DFT results

When the F_N substitution in amorphous HfO2 and amorphous SiO2 stacked between TiN(001) electrodes with 1.7 more O atoms per nm² (in the electrode's outer plane at interface 1 (with the amorphous HfO2), at a site bonded to 5 Ti, 8.6×10¹³ per cm²) is calculated with GGA-PBEsol (remark: one site in one model; only its sign was checked against measurements), the change in electron barrier height, ΔΦB,n (positive = higher EWF) is -0.08 eV. We ran HSE on F interstitial in an amorphous SiO2 stack sandwiched between TaN(001) electrodes, with 4.0 more O atoms per nm² (at interface 1, 1.7 Å away from the last atomic plane of the electrode, 8.0×10¹³ cm⁻²) (remark: one site in one model; only its sign was checked against measurements) and found that its change in electron barrier height, ΔΦB,n (positive = higher EWF) is 0.28 eV.